DFT results

Calculations on the etch step (*N)3Si(NH2) + HF(g) + H2O(g) → (*N)2SiF(NH2) + *NH + H2O(g) (HF breaking the Si-N back bond, with H2O as the proton's relay) on non-crystalline Si$_3$N$_4$ with surface concentrations [NH$_2$] = 4.3 nm⁻² and [NH] = 4.3 nm⁻² (initial d(Si-N) = 1.73, 1.73, 1.79, 1.79 Å at the reacting Si, 1.79 Å bond broken, cell area 1.16 nm²) with HSE06-D3(BJ)//r²SCAN+rVV10 (remark: not checked against measurements; one patch of a glass that a learned potential made; one site of one small amorphous model; the product has a lower form; the surface is metastable, as it has a lower form) yield a reaction energy E$_{rxn}$ (separated reactants to separated products, best of the sites sampled) of -1.98 eV.
Calculations on the reaction Rh(acac)2* + O* → Rh(acac)* + CH3C(O)2CHC(CH3)O* on Rh(100) (acac: acetylacetonate) with rev-vdW-DF2 (remark: this method puts whole depositions too far uphill) yield a reaction energy for separately adsorbed reactants and products of 0.39 eV.